Within r²SCAN, a neutral Mg vacancy in MgMnGe (space group P4/nmm) (Mg-rich) is found to have a formation energy before relaxation of 1.73 eV and a ΔM_net of 0.0 μB.
A neutral bismuth vacancy in copper bismuth oxide (space group P4/ncc, No. 130) (bismuth-rich environment) was studied in r²SCAN, where its formation energy before relaxation equals 6.42 eV and its ΔM_net equals 1 μB.
Within r²SCAN, a neutral Sn vacancy in Mg2SnSiN4 (space group I-42m) (Sn-rich) is found to have a formation energy before relaxation of 7.89 eV and a ΔM_net of 0.0 μB.
Within r²SCAN, a neutral indium vacancy in Zr₆CoIn₂ (space group P-62m, No. 189) (indium-rich environment) is found to have a formation energy before relaxation of 3.23 eV and a ΔM_net of -2.5 μB.